PbSr₄Se₅ (space group I4/m); DFT (PBEsol); direction-averaged hole mass m_h (harmonic mean): 0.360 mₑ; shear modulus (VRH average): 28.01 GPa; Young's modulus (Voigt–Reuss–Hill average): 70.10 GPa; C11: 100.7 GPa; C12: 25.05 GPa
Al3Ga2Sb2As3 (space group Cm), +0.5% biaxial strain in the (001) plane; r2SCAN meta-GGA (remark: without LO-TO splitting); highest phonon wavenumber at q = 0 (without LO–TO splitting): 352 cm^-1
orthorhombic GeS, [010], [100] shear strain component = +4.5%; optB88-vdW; strain energy E_s: 2.329 meV per atom; shear component of the stress tensor: 0.740 GPa
Ga₄NPAs₂ (space group Pm); DFT (PBEsol) (remark: without LO-TO splitting); highest phonon wavenumber at q = 0 (without LO–TO splitting): 550 cm^-1
InTl₂Co₄Mn (space group Pmmm); DFT (PBEsol); bulk modulus B_0: 149 GPa
SnTi₂ZrS₈ (space group P2/m), (001) plane strained biaxially by +1.5%; r2SCAN+D3(BJ) (remark: without LO-TO splitting); highest phonon wavenumber at q = 0 (without LO–TO splitting): 368 cm^-1
W₂O₂Cl₅F (space group C2/m); DFT-LDA; density of states within about 0.4 eV of the Fermi energy: 0.620 states/eV per atom
NiRuSrSi₂ (space group I4̄m2); r2SCAN meta-GGA; volume per atom: 17.5 Å³ per atom
TaVSi (space group Imma); r2SCAN meta-GGA; volume per atom: 14.3 Å³ per atom
Ge7S2SeTe4 (space group R3m); DFT (PBEsol); lowest zone-center optical phonon frequency (negative if imaginary): 24.78 cm^-1
PbMgLi₂Se₄ (space group I4̄); DD-r2SCANH; theoretical direct band gap: 2.306 eV
MgSe (space group P42/mnm), +3.38% shear strain between [001] and [110]; PBEsol+D3; theoretical direct band gap: 2.630 eV [expt.: unstrained MgSe (zincblende, F-43m): band gap = 4.0 eV]